{"compound": "BeZnSe2 (110) surface", "space_group": "I-42d", "system": "7.8 Å thick film", "method": "HSE06@PBE", "calculated Eg [eV]": 3.59}